Calculated properties

interstitial H near the interface of Si3N4 on Si(111), 5.4 Å into the amorphous Si3N4 from interface 1, bonded to 1 N at charge +1, bonded to 1 Si at charge -1; HSE06 (remark: one site in one model; its depth differs with its charge); net spin moment (charge state -1): 0.00 μB; length of the H atom's shortest bond, to Si (charge state -1): 1.574 Å; intrinsic atomic orbital (IAO) charge of the H atom (charge state -1): -0.27 e
NH2 adsorbed on Ru(10-15) precovered with 2.4 Me-amd per nm², 1.69 nm² cell, Me-amd: N,N'-dimethylacetamidinate; rev-vdW-DF2 (remark: this method missed its lab check on clean surfaces; the clean surface's cell may differ in width); change in adsorption energy from the clean surface (positive if weaker): 0.49 eV
individual Sb adatom at the Ag(111) B-step with triangular microfacets; transition-state theory on PBEsol with r2SCAN+rVV10's prefactor (remark: the same calculation in r2SCAN+rVV10 missed its lab check on barriers; only a scale, as the barrier is under 3 kT); rate per path of hopping on the terrace (25 °C): 2.6e+11 s⁻¹; rate per path of hopping on the terrace (100 °C): 3.8e+11 s⁻¹; rate per path of hopping on the terrace (250 °C): 5.9e+11 s⁻¹; rate per path of hopping on the terrace (400 °C): 7.6e+11 s⁻¹
wurtzite gallium nitride, complex formed by substitutional Be on the Ga site and substitutional P on the N site (Be(Ga)–P(N)), charge 0, spin 1/2, about Cs symmetry, nucleus: Ga with 3 N at 1.92 to 1.94 Å and 1 P at 2.24 Å, 2.24 Å from the atom with the most spin, mean of 2 alike; PBEsol on HSE06 geometries; net spin on the atom (in its Voronoi cell): 0.013 electrons
diamond (carbon), Sn-vacancy complex (Sn(C)–V(C)), μ_tot(q = -1) = 1 μB, μ_tot(q = -2) = 0 μB; r2SCAN (remark: such values missed their lab check); relaxation energy (charge -1, from the geometry of charge -2): 0.02 eV; Huang Rhys factor (charge -1, from the geometry of charge -2): 0.17; effective phonon energy (charge -1, along the -1/-2 configuration coordinate): 110 meV; relaxation energy (charge -2, from the geometry of charge -1): 0.02 eV; Huang Rhys factor (charge -2, from the geometry of charge -1): 0.18; effective phonon energy (charge -2, along the -1/-2 configuration coordinate): 114 meV
the reaction Rh(hfac)(CO)* → Rh(hfac)* + CO* on Rh(100), hfac: hexafluoroacetylacetonate; harmonic transition-state theory on optB88-vdW//rev-vdW-DF2 (remark: the same calculation in rev-vdW-DF2 missed its lab check on barriers); log10 of the forward rate constant in s⁻¹ (200 °C): 8.1; log10 of the forward rate constant in s⁻¹ (300 °C): 8.9; log10 of the forward rate constant in s⁻¹ (400 °C): 9.5
Al (aluminum) [#225], interstitial H-H pair, 108-site cell, d(H–H) = 1.93 Å, 3 bridging host atoms, one H 4-fold and one 6-fold coordinated by Al; PBEsol on rescaled r2SCAN geometries (remark: not checked against measurements); binding energy (positive if they attract): -0.040 eV
O atom in an interstitial position near the boundary between monoclinic HfO₂(001) and amorphous SiO₂, 2.3 Å into the monoclinic HfO2 from interface 2, bonded to 3 Hf at charge 0, bonded to 3 Hf at charge -2; HSE06 (remark: one site in one model; a metastable level; the defect moves or rebonds away from this site; its depth differs with its charge; this method missed its lab check); transition level above valence band of monoclinic HfO2 (-1/-2): 1.98 eV; transition level below conduction band of monoclinic HfO2 (-1/-2): 3.70 eV; transition level above valence band of amorphous SiO2 (-1/-2): 2.58 eV; transition level below conduction band of amorphous SiO2 (-1/-2): 4.90 eV